BaSrTi2O6 (Cm, monoclinic), neutral v_Ti center (site 1 of 2), 30-atom host supercell; GGA-PBEsol; net spin moment of the cell: 4 μB; largest spin moment on one atom: 0.578 μB
Ni7Si4 (P-6m2, hexagonal), Al_Si center (3-fold site), 25% Al-doped; rSCAN (remark: doubtful: the average over energy may be far from the value at the Fermi level itself, and can even change the other way); density of states within about 0.4 eV of the Fermi level: 0.483 states/eV per atom
LiAuO (I4/mmm), (100) surface, 13.8 Å film; GGA-PBE; mean distance to the nearest neighbour: 1.989 Å; distance between the film's outermost nuclei: 12.82 Å; shortest distance between two atoms: 1.844 Å
CuInTe2(010) surface (C2/m, monoclinic), 4.1 Å thick layer; GGA-PBE; ionization energy: 5.3 eV
YTiGe(100) surface (P4/nmm, tetragonal), 8.0 Å thick layer; r²SCAN (remark: doubtful: it includes the strain energy of another functional's geometry); surface energy: 1.7 J/m2
TeSe5 (P1, triclinic), P_Se center (site 1 of 5), 1/25 substitution; GGA-PBE; calculated widest gap near the Fermi level: 0.596 eV; calculated gap between filled and empty levels: 0.000 eV
TiNbO4(010) surface (Cmmm, orthorhombic), 10.2 Å thick layer; GGA-PBE; mean distance to the nearest neighbour: 1.949 Å; distance between the film's outermost nuclei: 9.412 Å; shortest distance between two atoms: 1.838 Å
layered hexagonal AlN (P63/mmc), (10-10) surface, 14.3 Å film; MS2; electron affinity: 2.5 eV; vs observed: AlN (P63mc): electron affinity = 1.9 eV
Pb3SSeTe(11-20) surface (P3m1, trigonal), 6.5 Å thick layer; PW91; calculated band gap: 0.5 eV
ScAlO3 (R3c, rhombohedral), neutral v_O center, 40-atom host supercell; GGA-PBEsol; mean outward shift of the defect site's first shell of neighbours: -0.012 Å; largest shift of a host atom: 0.047 Å
TaVC2(110) surface (P4/mmm, tetragonal), 4.4 Å thick layer; GGA-PBE; work function: 3.5 eV
CdAl2SnSb4(010) surface (Cm, monoclinic), 6.7 Å thick layer; PET-MAD-S 1.6 (machine-learned potential); surface energy: 0.5 J/m2
SnSiO4(100) surface (P-421m, tetragonal), 8.9 Å thick layer; PW91; electron affinity: 5.7 eV
InGaSb2 (P3m1), (11-20) surface, 8.9 Å film; RPBE (remark: doubtful: it includes the strain energy of another functional's geometry); surface energy: 0.2 J/m2
Mg3Au, slab model of the (0001) surface, about 8 Å thick, with indium in place of the outermost magnesium; GGA-PBEsol; mean distance to the nearest neighbour: 2.744 Å; height between the outermost atoms: 7.059 Å; distance from a replaced site to the nearest atom of the rest of the film: 2.912 Å
Zr3VC4 (Pm-3m), Ti substituting for V, 1 in 4; GGA-PBEsol; substitution energy: -1.6 eV
AlGa3Te2Se2 (Cm); DFT-LDA; mean electron effective mass: 0.11 m_e
Cd3Zn2Se4Te (Cm); GGA-PBE; shortest distance between two atoms: 2.488 Å
Ni3Sn2Bi2(110) surface (C2/m, monoclinic), 11.6 Å thick layer; DFT-LDA; work function: 4.4 eV
RbInTe2, slab model of the (101) surface, with a thickness of about 8 Å; GGA-PBEsol; lattice constant a: 8.751 Å; lattice constant b: 11.42 Å; mean distance to the nearest neighbour: 2.951 Å; height between the outermost atoms: 6.756 Å
HfSSe (P3m1, trigonal), neutral Cu_i center, 27-atom host supercell; PBE+D3(BJ) (remark: doubtful); net spin moment of the cell: 0.228 μB; largest spin moment on one atom: 0.016 μB
InGa3As2Sb2 (P3m1, trigonal), neutral v_As center (next to 4 Ga), biaxially strained by +1.6% in the (0001) plane, cell of 32 atoms; GGA-PBE; mean outward shift of the defect site's first shell of neighbours: -0.026 Å; largest shift of a host atom: 0.642 Å
Y2ZnSe4 (Fd-3m, cubic); GGA-PBE; longitudinal speed of sound in a polycrystal: 4.215 km/s; transverse speed of sound in a polycrystal: 2.192 km/s; elastic Debye temperature: 242.6 K
CdSiCTe (P3m1, trigonal), Al_Si center, 1/9 substitution; PBE+D3(BJ) (remark: doubtful: it includes the strain energy of another functional's geometry); substitution energy: -0.7 eV
RuCoNi (P21/m), (001) surface, 12.3 Å film; r²SCAN+rVV10; density of states within about 0.2 eV of the Fermi level: 1.233 states/eV per atom; spin polarisation near the Fermi level: -28.53 %; largest spin moment on one atom: 1.998 μB
TaWMo2S8 (P-6m2, hexagonal), neutral v_S center (site 2 of 4), 36-atom host supercell; DFT-LDA; density of states within about 0.4 eV of the Fermi level: 0.229 states/eV per atom
VSiC2(11-20) surface (R3m, rhombohedral), 9.2 Å thick layer; PET-OMat-S (machine-learned potential); surface energy: 2.1 J/m2
CoSb2Te4 (R-3m, rhombohedral), freestanding sheet, 1L; rev-vdW-DF2; mean distance to the nearest neighbour: 2.837 Å; height between the outermost atoms: 10.49 Å; lattice constant a: 4.081 Å
w-BN(10-10) surface (P63mc, hexagonal), 6.6 Å thick layer; GGA-PBE; electron affinity: 1.3 eV; vs observed: BN (cubic, F-43m): electron affinity = -0.3 eV
MnFeCo2 (P4mm, tetragonal); SevenNet-0 (machine-learned potential); shear modulus (Hill average): 100.8 GPa; Young's modulus (Hill average): 278.0 GPa; elastic constant C11: 562.7 GPa; elastic constant C12: 257.3 GPa; elastic constant C13: 349.9 GPa; elastic constant C33: 432.1 GPa
AlGaI6O18 (P3, trigonal); r²SCAN; energy of mixing from AlI3O9 and GaI3O9 in the P63 structure: -0.057 meV/atom
HfZrTiN3 (P3m1, trigonal), S_N center (next to 3 Hf and 3 Zr), 16.7% S-doped; GGA-PBEsol; density of states within about 0.4 eV of the Fermi level: 0.353 states/eV per atom